Computed values

HSE06 on r2SCAN geometries gives a Zn atom (neighbours O at 1.90, 1.94 and 1.98 Å; nearest metal In at 2.93 Å; 2.08 Å from the defect) at an O vacancy (charge +1; the missing O was bonded to 1 Ga and 3 Zn; nearest metals Ga at 1.9 Å, Zn at 2.1 Å, Zn at 2.8 Å, Zn at 3.1 Å and Ga at 3.3 Å) in amorphous InGaZnO4 (cooled at 3 K/ps) (remark: not checked against measurements; a learned potential made the glass; it may ionize in a larger cell; the isotropic part lacks core polarization; this form is never the stable one in HSE06) an isotropic ⁶⁷Zn hyperfine coupling of 39.2 MHz, a principal ⁶⁷Zn hyperfine value (smallest in size) of 35.7 MHz, a principal ⁶⁷Zn hyperfine value (middle in size) of 37.9 MHz and a principal ⁶⁷Zn hyperfine value (largest in size) of 43.9 MHz.